First-principles data

Task: estimate the DFT (r2SCAN) result for N at a vacancy of Au near Au on Al's site in AlAu [P2₁/m] (replacing one 2e Al atom whose nearest neighbor is Au at 2.59 Å, cell with β = 92°) (remark: not checked against measurements; may depend on the cell's size; probably only metastable against splitting into two defects).
Answer: formation energy relative to that of interstitial N next to a vacancy of Al, vacancy on the 2e Al site whose nearest neighbor is Au at 2.59 Å, in a hole beside the vacant site -0.30 eV